Formula  System  Theory  Remark  Core-level O 1s binding energy (from the vacuum level of the adsorbate-free surface, calibrated to one measured line) [eV]  Core-level O 1s binding-energy shift (relative to the substrate's own line) [eV]
HfO2(-111) (monoclinic, hydroxylated, 2.3 terminal OH nm⁻² + 2.3 bridging OH nm⁻²)  surface O atom (bonded to H and Hf, and to Hf of the adsorbate; donating an H bond to O; 0.1 Å above the adsorbate-free surface's top heavy atom) beside intact adsorbed HfCp2Cl2, adsorbed at a surface density of 0.76 × 10¹⁴ per cm²  PBEsol ΔSCF on r2SCAN+rVV10 geometries  its lab check passed, but had no case like this  536.34  0.99